First-principles data

In5AuBa (P4/mmm) by MACE-MPA-0 (machine-learned potential) => V/N 28.1 A^3/atom
HgMg2I4 (R-3m) by LDA (remark: without LO-TO splitting) => highest optical phonon frequency at Γ 309 cm-1
MoZrTaS6 (P3m1) by LDA => N(E) within ~0.2 eV of EF 0.438 states/eV per atom
Ca2NI (P63/mmc), +3% isotropic strain within the (10-10) plane by r2SCAN => total energy per atom referenced to zero strain 13.76 meV per atom, mean in-plane stress σ∥ (positive = tensile) 3.056 GPa
AuKCsSb (Ama2) by LDA => me* 0.37 m₀
NbCuO3 (C2/m), +0.8% isotropic strain within the (001) plane by r2SCAN (remark: doubtful) => direction-averaged optical dielectric constant 5.767, n_avg (long-wavelength limit, mean over directions) 2.401
Cu4TiLi (F-43m) by PBEsol => V/N 12.9 A^3/atom
Cu4CdCaO6 (Pmm2), -3% isotropic strain within the (100) plane by LDA => N(E) within ~0.4 eV of EF 0.291 states/eV per atom